Simulation summary

Task: estimate the HSE06 on r²SCAN geometries result for interstitial B at the threading edge (a-type) dislocation in SiC (silicon carbide) (P63mc, no. 186) (4H polytype, b = 1/3⟨11-20⟩, line direction [0001], slip plane (1-100), lowest-energy core found, defect spacing 10.1 Å along the line) (remark: the same calculation in r2SCAN missed its lab check in Si; may not be converged with the cell's size; a better reconstructed core would probably bind less).
Answer: binding energy to the dislocation (positive if they attract, Fermi level 0.97 eV above the valence band) 8.14 eV and binding energy to the dislocation (positive if they attract, Fermi level 1.89 eV above the valence band) 9.35 eV

Q: What does r2SCAN give for an O vacancy close to the SiO2/GaN interface for the two polar orientations of GaN (interface 1, GaN (0001) (Ga face)/amorphous SiO2, d = 1.2 Å into the SiO2) (remark: one site in one model; the same calculation in HSE06 missed its lab check)?
A: The transition level above valence band of GaN (+2/0) is 1.67 eV.

Q: What does PBEsol give for the Fe interstitial in rhombohedral perovskite lanthanum aluminum oxide (most stable configuration on the diffusion path) (remark: rough, as the host's stress is far from linear; a rival form or path lies close; the supercell may bias an open shell's anisotropy; not checked against measurements)?
A: The lowest principal value of the elastic dipole (positive if it expands the crystal) (charge +3, Fermi level at the valence band top) is 15.6 eV, the middle principal value of the elastic dipole (positive if it expands the crystal) (charge +3, Fermi level at the valence band top) is 19.2 eV and the highest principal value of the elastic dipole (positive if it expands the crystal) (charge +3, Fermi level at the valence band top) is 35.8 eV.

Task: estimate the ωB97M-V/SMD//B3LYP-D4 result for the sixth transition state in the aqueous cleavage of the Si-N bond of Si(NH2)2(OH)-N(SiH3)2 (a cluster model of silicon nitride) by H2F3⁻ (3 further explicit waters, etchant at 1 mol/L, associative path; at this point: Si-N breaks).
Answer: Si-N Wiberg bond order (bond to the leaving group) 0.21, intrinsic atomic orbital charge on the central Si 1.85 e and intrinsic atomic orbital charge on the leaving N -1.14 e

Q: What does r²SCAN+rVV10 give for zinc blende ZnO with La on 4.17% of the cation sites and compensating vacancies on 2.08% of the cation sites (stress-free, one quasi-random Zn45La2O48 cell)?
A: The effective coordination number of Zn is 4.0, the mean bond length of Zn is 1.968 Å, the effective coordination number of La is 4.4, the mean bond length of La is 2.345 Å, the effective coordination number of O is 3.8 and the mean bond length of O is 1.971 Å.

Task: estimate the RPBE on r²SCAN+rVV10 geometries result for an MFM capacitor at V = 0 (film: Pca21 Hf0.5Zr0.5O2 (001), both electrodes: W (110)) (8 cation planes thick, ordered alloy, bcc W strained to fit the film, single domain, polarization counted from cubic fluorite, with Si in place of all the outermost cations at its top interface) (remark: not checked against measurements; an interface reacted).
Answer: difference between the polarities in the two interfaces' mean electron barrier (polarized up minus down) -0.51 eV

Q: What does r²SCAN+rVV10 on rescaled rev-vdW-DF2 geometries give for subsurface Cl interstitial at the Si-terminated TaSi2(10-12) surface (1.0 Cl atoms/nm², lowest-energy site within 2.15 Å below the surface) (remark: the same calculation in rev-vdW-DF2 missed its lab check on pure metals; a host atom moved far off its site; metastable, as a structure with a displaced host atom lies over 1 eV lower)?
A: The absorption energy (Cl taken from gaseous HCl minus ½ H2, negative if exothermic) is 5.73 eV.

Task: estimate the r2SCAN result for ZnO in the zinc blende structure with S on 2.08% of anion sites (unstrained Zn48O47S supercell) (remark: not checked against measurements).
Answer: lattice constant a 4.569 Å

Task: estimate the HSE06 result for a pair made of a C substitutional on Si and a Mg substitutional on Si in alpha-quartz silicon dioxide (global-minimum configuration found for each charge state) (remark: not checked against measurements).
Answer: change in formation energy at a hydrostatic volume change of -1.5% (charge -2, Fermi level at the valence band top) -20 meV, change in formation energy at a hydrostatic volume change of +1.5% (charge -2, Fermi level at the valence band top) 15 meV, change in formation energy at -2% biaxial strain in the (001) plane (charge -2, Fermi level at the valence band top) -24 meV, change in formation energy at +2% biaxial strain in the (001) plane (charge -2, Fermi level at the valence band top) -22 meV, change in formation energy at -1% strain under uniaxial stress along [100] in the most favourable orientation (charge -2, Fermi level at the valence band top) -51 meV and change in formation energy at +1% strain under uniaxial stress along [100] in the most favourable orientation (charge -2, Fermi level at the valence band top) -62 meV

Q: What does r2SCAN give for an O atom (bonded to 1 In and 2 Ga; 3.65 Å from the defect) at an O vacancy (charge +2; the missing O was bonded to 2 In and 1 Ga; nearest metals Ga at 2.0 Å, In at 2.1 Å, In at 2.5 Å, In at 3.0 Å and In at 3.2 Å) in a-In-Ga-O (cation ratio In:Ga = 1:2) (remark: such values missed their lab check; a learned potential made the glass)?
A: The quadrupole coupling C_Q of ¹⁷O is 6.89 MHz and the field-gradient asymmetry η is 0.22.

Q: What does PBE0-D3(BJ)/SMD//B3LYP-D4 give for the aqueous cleavage of the Sn-O bond of Sn(OH)3-OSn(OH)3 (a cluster model of SnO2) by H2O2 (keeping its O-O bond) (3 further explicit waters, etchant at 1 mol/L, a path on which the metal first binds the new group) (remark: this method missed its lab check; includes the metal's uptake of water; the metal may hold too few waters; forms with a further bridge, which can be much lower, were left out)?
A: The Gibbs energy of the third transition state relative to the separated reactants (Sn-O breaks, 25 °C) is -26.0 kJ/mol and the Gibbs energy of the product complex relative to the separated reactants (25 °C) is -39.0 kJ/mol.

Task: estimate the r2SCAN result for Ce-doped polar orthorhombic ZrO2 (Pca2₁) with Ce on 12.5% of cation sites (film orientation (001), biaxial strain +2%, one Zr28Ce4O64 SQS, switching path: uniform, via Pbcm, oxygen through the cation planes) (remark: not checked against measurements).
Answer: switching barrier 156.9 meV per formula unit, energy of the reversed state relative to the start, with the dopants left in place -0.2 meV per formula unit and spontaneous polarization (half the charge switched along c) 76.0 μC/cm²

Task: estimate the RPBE on r²SCAN geometries result for Li migration by the interstitial mechanism in Zr (P63/mmc) (remark: not checked against measurements).
Answer: solution energy at the highest saddle (against bulk Li) 2.48 eV

Q: What does PBE0-D3(BJ)/SMD//B3LYP-D4 give for rupture of the Hf-O bond in Hf(OH)3-OAl(OH)2(H2O), a doped or mixed HfO2 cluster model, by HCl (aq) (3 additional explicit water molecules, 1 M preassociated etchant, direct pathway without adduct formation) (remark: this method missed its lab check; the change with temperature is unreliable; the metal has fewer neighbors than in many solids, so may react far more easily than its film; the metal may hold too few waters; ωB97M-V's barriers on metals are below measured ones; forms with a further bridge, which can be much lower, were left out)?
A: The log10 of the Eyring rate per bond in s⁻¹ (80 °C, 1 mol/L of preassociated etchant) is 3.2.

Q: What does r²SCAN+rVV10 give for the reaction O-H* + Si2Cl6 → O-Si(SiCl3)Cl2* + HCl (first ligand exchange; SiCl3 = trichlorosilyl) on hydroxylated wurtzite ZnO(10-10), with 3.0 terminal OH, 3.0 bridging OH and 3.0 H2O per nm² (1.34 nm² cell) (remark: this method missed its lab check on barriers; a barrierless path may exist; a lower path may exist)?
A: The transition-state energy (relative to the separated reactants) is -0.33 eV, the reverse barrier (from an intermediate) is 0.97 eV and the overall barrier (largest rise from any state to a later one, desorption included) is 0.40 eV.

Q: What does r2SCAN give for Mo diffusing interstitially in GaN (gallium(III) nitride) (path: the lowest for long-range travel within one plane, charge +3) (remark: a change of spin could lower the barrier; the supercell may bias an open shell's anisotropy; not checked against measurements)?
A: The slope of the migration barrier with tensile biaxial strain in the (001) plane is -9 meV/%, the slope of the migration barrier with tensile strain under uniaxial stress along [100] (minimum over orientations) is -9 meV/% and the slope of the migration barrier with tensile strain under uniaxial stress along [100] (maximum over orientations) is 0 meV/%.

Task: estimate the r²SCAN+rVV10 result for the reaction Al-O + H2 → Al-H + H-O of one molecule with one Al-O bond in a-Al2SiO5 (scission of a representative 1.76 Å bond, with 4 O around the attacked aluminum and 3 Al around the leaving oxygen, whose other bonds lie 114° and 128° from it) (remark: a learned potential made the glass; rough, as the saddle's unstable mode wasn't resolved; the attacked bond doesn't fully break; a higher saddle may lie on the way).
Answer: zero-point correction to the transition-state energy (relative to the free gas and the empty glass) 0.17 eV

Q: What does r²SCAN ΔSCF on r²SCAN+rVV10 geometries give for a Ga atom (bonded to 3 Cl, and to Si of the surface) of intact adsorbed GaCl3 on bare (010) surface of NiSi (space group Pnma, b < a and b < c) (coverage = 0.89/nm2) (remark: its lab check passed, but had no case like this; the thin slab distorts; the surface is metastable, as it has a lower form; partly dissociated, with a bond stretched by over 18%; its calibration, in a metal, may not carry over; at best metastable, as a reacted form is lower)?
A: The core-level Ga 2p3/2 binding energy (from the Fermi level, calibrated to one measured line) is 1117.50 eV.

Task: estimate the transition-state theory on HSE06-D3(BJ)//r²SCAN+rVV10 result for the reaction MeOH → OMe* + H* (dissociative adsorption) on bare WO3(001) in the monoclinic phase (A = 1.08 nm² per surface cell) (remark: r2SCAN+rVV10 missed its lab check on barriers; the saddle may be that of another motion).
Answer: log10 of the rate constant of crossing the barrier in s⁻¹ (from the adsorbed state, 400 °C) 3.3

Q: What does PBEsol on HSE06 geometries give for a pair made of an O substitutional on As and a Se substitutional on As in GaAs (gallium(III) arsenide) (charge +1, spin 1/2, about Cs symmetry, nucleus: As with 4 Ga at 2.44 to 2.46 Å, 2.46 Å from the atom with the most spin, mean of 2 alike) (remark: this charge is never the stable one; the isotropic part lacks core polarization; in a test radical the isotropic part was over 25% off the all-electron value)?
A: The isotropic ⁷⁵As hyperfine coupling a is 88.3 MHz and the axial ⁷⁵As hyperfine coupling b (A∥ = a + 2b) is 24.1 MHz.

Task: estimate the HSE06 result for tetragonal-phase HfO2 (P42/nmc) with substitutional carbon on 3.12% of the anion sublattice and 3.12% of oxygen sites left empty as compensating vacancies (unstrained Hf32C2O60 supercell) (remark: the same calculation in r2SCAN+rVV10 missed its lab check; the tetragonal cell is distorted, and is tetragonal only on average).
Answer: mean static permittivity (at fixed strain) 40.9, lowest principal static permittivity (at fixed strain) 21.9, middle principal static permittivity (at fixed strain) 45.5 and highest principal static permittivity (at fixed strain) 55.4

Q: What does G0W0@r²SCAN + r²SCAN relaxation energies give for Ag on Te's site in alpha-TeO2 (P41212) (remark: less sure for a partly filled d or f shell; the host's gap may be too narrow; not converged with the cell's size; not checked against measurements)?
A: The transition level above valence band (-1/-2) is 1.50 eV and the transition level above valence band (-2/-3) is 1.98 eV.

Task: estimate the r²SCAN ΔSCF on r²SCAN+rVV10 geometries result for a C atom (in C2H5Ga; bonded to 3 H and C) of the adsorbed product of the step O-H* + O-GaEt2* → (O)2GaEt* + C2H6 (earlier: GaEt3 binds at O-H and loses Et as C2H6) on hydroxyl-terminated α-Al2O3(0001) at a bridging OH coverage of 15.3 nm⁻² (coverage = 0.73/nm2) (remark: its lab check passed, but had no case like this; the product may have lower forms).
Answer: core-level C 1s binding energy (from the vacuum level of the adsorbate-free surface, calibrated to one measured line) 289.46 eV

Q: What does PBEsol ΔSCF on r²SCAN geometries give for a pair made of a F substitutional on O and a Hf substitutional on Zr in m-zirconium oxide (charge +1, on the O site with 3 Zr at 2.05 to 2.16 Å, atom: F with 1 Hf at 2.15 Å, 2 Zr at 2.21 to 2.31 Å and 6 O at 2.51 to 2.78 Å, part of the defect) (remark: such values missed their lab check, which had only other elements)?
A: The core-level F 1s binding-energy shift (relative to F on O's site at charge +1) is 0.02 eV.

Q: What does r²SCAN+rVV10 give for the reaction P-O + H2S → P-SH + H-O of one molecule with one P-O bond in phosphosilicate glass with one P to eight Si (modelled as Si32P4O74) (at one 1.58 Å bond picked as typical, with the attacked P bonded to 4 O, and the leaving O to 2 P at an angle of 132° to the bond) (remark: this method missed its lab check on reaction energies; the glass is a bond-switching model)?
A: The free energy of reaction (each gas at 1 bar, 25 °C) is 1.93 eV, the free energy of reaction (each gas at 1 bar, 400 °C) is 2.59 eV and the free energy of reaction (each gas at 1 bar, 900 °C) is 3.43 eV.

Q: What does rev-vdW-DF2 give for the band of the antisymmetric deformation of CH3 bonded to Si (2 modes per cell) at the reacting site before the step SiH2CH3* → SiH* + CH4(g) (at two bonded surface atoms (Si-SiH2CH3 and Si-H)) on Si(110) with adsorbed H covering the rest of the surface (in-plane cell area of 1.3 nm²) (remark: not checked against measurements)?
A: The infrared intensity (per cell, field normal to the surface) is 0.8 km/mol.

Task: estimate the PBE0-D3(BJ)//ωB97X-D3(BJ) result for the gas-phase abstraction Co(acac)2 + O → Co(CH3C(O)CHC(CH2)O)(acac) + OH (acac: acetylacetonate) (remark: the same calculation in ωB97M-V missed its lab check on activation energies).
Answer: activation enthalpy at 298 K (from separated reactants, sextet path) -4.2 kJ/mol

Q: What does r²SCAN+rVV10 give for (In, F) co-doped anatase TiO2 (1 In_Ti + 1 F_O in 16 f.u.) (lowest in energy of the arrangements tried, cell shape and volume relaxed) (remark: this method missed its lab check; these methods wrongly put other TiO2 phases below rutile)?
A: The energy relative to the rutile phase is 22.3 meV per formula unit.

Q: What does r2SCAN give for one helium atom introduced into the amorphous Ta2N structure (single cell, highest saddle point on the lowest-barrier percolation path, Ta neighbors at 1.82, 2.05 and 2.19 Å, no ZPE correction) (remark: not checked against measurements; a most stable site has a host atom moved to another place, and a lower one may have been missed; one hop may have a higher saddle; for H in metallic glasses such barriers are mostly above the measured ones; a learned potential made the glass)?
A: The activation energy of diffusion is 2.81 eV.

Q: What does optB86b-vdW on r²SCAN geometries give for Co migration by the vacancy mechanism in Ni2Al3 (P-3m1) (on Al's site, paired with a vacancy of Al) (remark: the same calculation in r2SCAN missed its lab check; an upper bound)?
A: The activation energy of diffusion at a fixed vacancy concentration is 0.66 eV.

Q: What does r2SCAN give for a Zn atom (bonded to 4 O; to 5 O without the defect; 2.61 Å from the defect) at an O vacancy (charge +2; the missing O was bonded to 2 Ga and 2 Zn; nearest metals Ga at 1.8 Å, Ga at 2.0 Å, Zn at 2.1 Å, Zn at 2.6 Å and Zn at 3.4 Å) in a-Ga-Zn-O (cation ratio Ga:Zn = 1:1) (remark: not checked against measurements; a learned potential made the glass; without the cell's charged background, about 0.2 eV higher per unit of positive charge; with the core hole its sign may differ)?
A: The initial-state Zn 1s binding-energy shift (relative to its element's mean in the defect-free film) is 0.35 eV and the initial-state Zn 1s binding-energy shift (relative to the same atom without the defect) is 0.32 eV.

Q: What does PBEsol ΔSCF on r²SCAN+rVV10 geometries give for a surface C atom (bonded to 3 C, and to C of the adsorbate; 0.1 Å above the adsorbate-free surface's top heavy atom; one of 3 alike) beside intact adsorbed acetylacetone (enol) on hydrogen-free diamond(100) (2×1) symmetric-dimer surface (coverage = 0.99/nm2) (remark: at best metastable, as a reacted form is lower)?
A: The core-level C 1s binding energy (from the vacuum level of the adsorbate-free surface, calibrated to one measured line) is 290.54 eV and the core-level C 1s binding-energy shift (relative to the substrate's own line) is -0.52 eV.